Q: What does r2SCAN+rVV10 give for CsYSe4 [P4/nbm] (at 600 K)?
A: The intragrain lattice thermal conductivity along a for a grain size of 100 nm is 0.88 W m⁻¹ K⁻¹, the lattice thermal conductivity along the b axis within a single 100 nm grain is 0.88 W m⁻¹ K⁻¹ and the grain-interior phonon thermal conductivity parallel to c at 100 nm grain size is 0.40 W m⁻¹ K⁻¹.

Q: What does r²SCAN give for AgZnAsO4 [I-4, #82] (remark: signs depend on the cell's orientation)?
A: The Pockels coefficient r63 is 1.77 pm/V, the Pockels coefficient r13 is 0.44 pm/V, the Pockels coefficient r51 is -0.25 pm/V and the Pockels coefficient r41 is -0.23 pm/V.